At the r²SCAN+rVV10 level, RbAu2As4 (rubidium gold arsenide) (I4/mmm, no. 139) shows a density of 7.20 g cm⁻³, an energy relative to the most stable decomposition products of 89 meV/atom, an E_coh per atom of 3.09 eV per atom and a Fermi-level density of states of 0.25 per eV per atom. According to HSE, Cs2FeF6 (I4/mmm) has a density of 3.83 g cm⁻³. At the r²SCAN level, ErS2 (erbium sulfide) (P-62m, no. 189) shows a density of 6.49 g cm⁻³, an energy relative to the most stable decomposition products of 328 meV/atom and a Fermi-level density of states of 0.61 per eV per atom. At the r²SCAN level, SmZrSb (samarium zirconium antimonide) (I4/mmm, no. 139) shows a density of 7.64 g cm⁻³, an energy relative to the most stable decomposition products of 9 meV/atom and a Fermi-level density of states of 0.96 per eV per atom. At the GGA-PBEsol level, SrCa2N2 (P-3m1) shows a density of 3.60 g cm⁻³. At the GGA-PBE level, RhPd8As (rhodium palladium arsenide) (Cmcm, no. 63) shows a density of 10.92 g cm⁻³, an energy relative to the most stable decomposition products of 20 meV/atom, an E_coh per atom of 3.98 eV per atom and a Fermi-level density of states of 1.52 per eV per atom. At the r²SCAN+U level, Sr2HgNi2O5 (P-3m1) shows a density of 5.97 g cm⁻³ and an energy relative to the most stable decomposition products of 337 meV/atom. According to r²SCAN, LuSc(BO3)2 (R-3) has a density of 5.28 g cm⁻³, an energy relative to the most stable decomposition products of 4 meV/atom and an E_coh per atom of 7.08 eV per atom. At the r²SCAN level, SrCuF4 (strontium copper fluoride) (I4/mcm, no. 140) shows a density of 4.45 g cm⁻³, an energy relative to the most stable decomposition products of -11 meV/atom and an E_coh per atom of 4.59 eV per atom. At the r²SCAN+U level, MgV2O3 (P63/mmc) shows a density of 4.92 g cm⁻³ and an energy relative to the most stable decomposition products of 16 meV/atom. According to r²SCAN+U, Na3Mn2O5 (sodium manganese oxide) (P-1, no. 2) has a density of 4.13 g cm⁻³. According to GGA-PBE, AgCl3 (C2) has a density of 2.85 g cm⁻³, an energy relative to the most stable decomposition products of 35 meV/atom and an E_coh per atom of 1.96 eV per atom. At the r²SCAN+U level, MnVO3 (manganese vanadium oxide) (Cmcm, no. 63) shows a density of 3.45 g cm⁻³. According to GGA-PBE, LaCoGe (lanthanum cobalt germanide) (P2_13, no. 198) has a density of 7.14 g cm⁻³, an E_coh per atom of 4.90 eV per atom and a Fermi-level density of states of 0.43 per eV per atom. At the r²SCAN level, intermetallic Mn4Rh2PdAu (Immm, no. 71) shows a density of 10.38 g cm⁻³, an E_coh per atom of 4.37 eV per atom and a Fermi-level density of states of 0.327 per eV per atom. At the r²SCAN level, intermetallic IrIn2 (Fm-3m, no. 225) shows a density of 10.93 g cm⁻³, an E_coh per atom of 4.26 eV per atom and a Fermi-level density of states of 0.49 per eV per atom.